First-principles data

Formula, Case, Functional, Remark, Result
H_i in a-In-Ga-O (In:Ga = 3:1), "180-atom supercell, sample 1", r²SCAN, "a learned potential made the glass; the activation energy is too high, to judge by measurements", "activation energy for long-range migration out of the deepest trap site, charge +1 1.29 eV"
unimolecular decomposition CoBr3⁻ → Br + CoBr2⁻ in vacuum, -, ωB97M-V//ωB97X-D3(BJ), "not checked against measurements; unsure, as CCSD(T) disagrees", dissociation energy D_0 3.01 eV
amorphous indium gallium oxide with an atomic In:Ga ratio of 1:1, "O atom (bonded to 2 In and 1 Ga; 2.83 Å from the defect) at an O vacancy holding one H (charge -1; as H on metal; the missing O was bonded to 3 In; nearest metals In at 1.7 Å, In at 1.9 Å, In at 2.4 Å, Ga at 3.4 Å and In at 3.4 Å)", LAK on r2SCAN geometries, "such values missed their lab check; a learned potential made the glass; metals trap two of the electrons, and in HSE06 such forms are almost never as stable as charge +1", ¹⁷O QCC (C_Q) 4.41 MHz
amorphous SiO2 with a surface OH density of 4.1 nm⁻², "band of the bend of OH bonded to Si (mixed with the Si-O stretch of OH bonded to Si; one mode per cell) at the reacting site before the step O-H* + (O)2HfCl2* → (O)3HfCl* + HCl (earlier: HfCl4 binds at O-H and loses Cl as HCl, then the grafted group loses Cl as HCl to another O-H), supercell cross-section 1.5 nm²", rev-vdW-DF2, "not checked against measurements; one small patch, and a learned potential made the glass", infrared intensity per cell for polarization perpendicular to the surface 21 km/mol
InGaZnO4 (amorphous), "O atom (neighbours Ga at 1.85 Å (which has 4 O), Zn at 2.05 Å (4 O), In at 2.20 Å (5 O), Zn at 2.26 Å (4 O); 2.93 Å from the defect) at an O vacancy holding one H (charge +1; as H on metal; the missing O was bonded to 2 Ga and 1 Zn; nearest metals Ga at 1.9 Å, Zn at 2.4 Å, Ga at 2.9 Å, Ga at 3.0 Å and In at 3.5 Å)", LAK on r2SCAN geometries, such values missed their lab check; a learned potential made the glass, ¹⁷O QCC (C_Q) -1.36 MHz; quadrupolar asymmetry parameter ηQ 0.40
initially pristine α-Al2O3(0001) after substitution of 2 F for each of 10.2 O atoms per nm², "reaction O(surface) + 2 HF(g) → 2 F(surface) + H2O(g), 1.37 nm^2 surface supercell", RPBE//r2SCAN+rVV10, "not checked against measurements; a rebuilt layer, which a real surface needn't reach", average reaction energy from zero to this coverage -1.74 eV; interval-averaged reaction energy (coverage from 7.3/nm² to the current coverage) -1.11 eV
the transition state of the gas-phase silylation TiBr4 + SiH2Cl2 → Ti(SiHCl2)Br3 + HBr, singlet path, ωB97X-D3(BJ), -, imag. freq. (abs. value) 462 cm^-1; r(Ti–H) for the extra bond linking the two reactants 2.11 Å; Mayer bond order of the extra titanium–hydrogen bond connecting the two reactant fragments 0.14; r(Br–Si) for the extra bond linking the two reactants 2.97 Å; Mayer bond order of the extra bromine–silicon bond connecting the two reactant fragments 0.14; net charge of the first reactant fragment from Hirshfeld population analysis 0.01 e
amorphous indium gallium oxide with an atomic In:Ga ratio of 1:2, "Ga atom (bonded to 5 O at 1.81 to 2.07 Å), quenched sample no. 1, free of defects", r2SCAN with semicore states, such values missed their lab check; a learned potential made the glass, ⁷¹Ga quadrupolar coupling constant C_Q -12.2 MHz